Simulation summary

r2SCAN+rVV10 run on Sr2OF2 (Pnma, No. 62) finished: volume per atom = 15.6 Å³ per atom
r2SCAN run on Co2MnHfB (P4/mbm, No. 127) finished: volume per atom = 11.5 Å³ per atom
r2SCAN run on Ta3TiB2N2 (Amm2, No. 38) finished: elastic shear modulus = 187 GPa, E-modulus = 467 GPa
r2SCAN+U run on MoCoAc2O6 (P-1, No. 2) finished: E_f = -2.81 eV/atom
r2SCAN+rVV10 run on AlMn5Te8 (P3m1, No. 156) finished: volume per atom = 26.7 Å³ per atom
r2SCAN run on AlAuEu (Pnma, No. 62) finished: computed bandgap = 0.00 eV
HSE06 run on Cs2BeTe2 (Ibam) finished: computed lowest direct bandgap = 3.32 eV
r2SCAN+U run on ScMnKF6 (P4/nmm, No. 129) (remark: the magnetic order is undecided) finished: maximum atomic magnetic moment μ_max = 4.21 Bohr magnetons, magnetization = 0.42 T, E(lowest non-FM order) − E(FM) = 0.0 meV per magnetic atom
PBE run on FeHfH8 (I-4m2, No. 119) finished: volume per atom = 6.4 Å³ per atom
r2SCAN+rVV10 run on Zr2BCl2 (P-3m1, No. 164) finished: net magnetic moment μ = 0.00 μB/atom
r2SCAN+rVV10 run on Al2PdS4 (P4_2/mnm, No. 136) finished: crystallographic density Dx = 3.19 g cm⁻³, energy above the convex hull of competing phases = 55 meV atom⁻¹, cohesive energy = 4.44 eV/atom
r2SCAN run on Zn4NiY (P-6m2, No. 187) finished: volume per atom = 15.8 Å³ per atom